formula & space group & system & functional & remark & result \\
\hline
Hf$_{2}$Zr$_{2}$S$_{3}$Se$_{5}$ & P1 & - & HSE06+D3(BJ) & - & calculated widest gap near the Fermi level 0.990 eV; calculated gap between filled and empty levels 0.990 eV \\
Ca$_{4}$Mg & I4/m & neutral missing Ca atom, 25-atom cell, Ca-rich growth conditions & HSE06 & doubtful: it includes the strain energy of another functional's geometry & formation energy 1.00 eV \\